| crystal | space group | case | method | remark | result |
|---|---|---|---|---|---|
| CaTiO3 (calcium titanate) | P4mm | - | PBE | without LO-TO splitting | highest optical phonon frequency at Γ 716 cm^-1 |
| VTa5C6 | P-3m1 | under uniaxial strain of +1.5% in the [11-20] direction | PET-OMat-S (machine-learned potential) | - | elastic strain energy 3.138 meV per atom; σ (uniaxial, tension positive) 6.090 GPa |